Mg$_{3}$NiO$_{4}$ (Pm$\bar{3}$m, no. 221), gap: G0W0, wavelength: 248, thickness: 500
functional: G0W0 from r2SCAN
remark: by VASP
computed G0W0 band gap used for the scissor correction of the spectrum: 4.50 eV

Ca$_{4}$H$_{14}$Mg$_{3}$ (P$\bar{6}$2m, no. 189), gap: G0W0, wavelength: 589, thickness: 500
functional: G0W0 from r2SCAN
computed G0W0 band gap used for the scissor correction of the spectrum: 5.56 eV

BCa$_{3}$O$_{3}$Sb (P6$_{3}$/mmc, no. 194), gap: G0W0, wavelength: 589, thickness: 500
functional: G0W0 from r2SCAN
computed G0W0 band gap used for the scissor correction of the spectrum: 3.65 eV

GeK$_{2}$MgTe$_{4}$ (I$\bar{4}$2m, no. 121)
functional: G0W0 from r2SCAN
computed G0W0 band gap used for the scissor correction of the spectrum: 1.87 eV
computed G₀W₀ gap: 1.87 eV

zinc-blende CdTe (F-43m)
functional: G0W0 from r2SCAN
computed G0W0 band gap used for the scissor correction of the spectrum: 1.78 eV
computed G₀W₀ gap: 1.78 eV
expt.: band gap = 1.45 eV (bulk)

MgZn4Te5 (P3m1)
functional: G0W0 from r2SCAN
computed G0W0 band gap used for the scissor correction of the spectrum: 2.64 eV
computed G₀W₀ gap: 2.64 eV

rhombohedral Sb2Te3 (R-3m)
functional: G0W0 from r2SCAN
computed G0W0 band gap used for the scissor correction of the spectrum: 0.45 eV
computed G₀W₀ gap: 0.45 eV
expt.: band gap = 0.3 eV (tetradymite, 298 K)

ordered Mg$_{0.75}$Hg$_{0.25}$Te (I$\bar{4}$2m, no. 121)
functional: G0W0 from r2SCAN
computed G0W0 band gap used for the scissor correction of the spectrum: 2.81 eV
computed G₀W₀ gap: 2.81 eV

ClSbSr$_{2}$ (R$\bar{3}$m, no. 166)
functional: G0W0 from r2SCAN
computed G0W0 band gap used for the scissor correction of the spectrum: 2.01 eV
computed G₀W₀ gap: 2.01 eV

ordered Mg$_{0.5}$Cd$_{0.25}$Zn$_{0.25}$Se (I$\bar{4}$2m, no. 121)
functional: G0W0 from r2SCAN
computed G0W0 band gap used for the scissor correction of the spectrum: 3.30 eV
computed G₀W₀ gap: 3.30 eV

AsSb$_{3}$Te$_{6}$ (P2$_{1}$/m, no. 11)
functional: G0W0 from r2SCAN
computed G0W0 band gap used for the scissor correction of the spectrum: 0.33 eV
computed G₀W₀ gap: 0.33 eV

ordered Mg$_{0.2}$Hg$_{0.4}$Cd$_{0.4}$Te (I$\bar{4}$m2, no. 119)
functional: G0W0 from r2SCAN
computed G0W0 band gap used for the scissor correction of the spectrum: 1.18 eV
computed G₀W₀ gap: 1.18 eV

warwickite BMgO$_{4}$Sc, gap: G0W0, wavelength: 589, thickness: 500
functional: G0W0 from r2SCAN
computed G0W0 band gap used for the scissor correction of the spectrum: 7.79 eV

AsSbTe$_{3}$ (C2/m, no. 12)
functional: G0W0 from r2SCAN
computed G0W0 band gap used for the scissor correction of the spectrum: 0.77 eV
computed G₀W₀ gap: 0.77 eV

Ca3MoO6 (P21/c)
functional: G0W0 from r2SCAN
computed G0W0 band gap used for the scissor correction of the spectrum: 4.27 eV
computed G₀W₀ gap: 4.27 eV

Ba2ZnSb2 (Ibam)
functional: G0W0 from r2SCAN
computed G0W0 band gap used for the scissor correction of the spectrum: 0.97 eV
computed G₀W₀ gap: 0.97 eV

ordered GaSb$_{0.125}$As$_{0.875}$ (F$\bar{4}$3m, no. 216)
functional: G0W0 from r2SCAN
computed G0W0 band gap used for the scissor correction of the spectrum: 0.97 eV
computed G₀W₀ gap: 0.97 eV

rhombohedral BiFeO3 (R3c), gap: G0W0, wavelength: 193, thickness: 500
functional: G0W0 from r2SCAN
remark: by VASP
computed G0W0 band gap used for the scissor correction of the spectrum: 2.85 eV

N$_{3}$NaSi$_{2}$ (Cmc2$_{1}$, no. 36)
functional: G0W0 from r2SCAN
computed G0W0 band gap used for the scissor correction of the spectrum: 6.56 eV
computed G₀W₀ gap: 6.56 eV